Simulation summary

1. olivine-type Mn2SiS4 (space group Pnma, #62): r2SCAN average on-site harmonic force constant for manganese 71 N/m, average on-site harmonic force constant for silicon 294 N/m, average on-site harmonic force constant for sulfur 143 N/m
2. HoCoGe (space group Pnma, #62): r2SCAN average on-site harmonic force constant for holmium 122 N/m, average on-site harmonic force constant for cobalt 98 N/m, average on-site harmonic force constant for germanium 140 N/m
3. Ca3BiTe (space group Cmce): r2SCAN+rVV10 average on-site harmonic force constant for calcium 58 N/m, average on-site harmonic force constant for bismuth 64 N/m, average on-site harmonic force constant for tellurium 75 N/m
4. Tl2VBr2Cl4 (space group C2/m, #12): r2SCAN+U+rVV10 average on-site harmonic force constant for thallium 19 N/m, average on-site harmonic force constant for vanadium 194 N/m, average on-site harmonic force constant for bromine 65 N/m, average on-site harmonic force constant for chlorine 73 N/m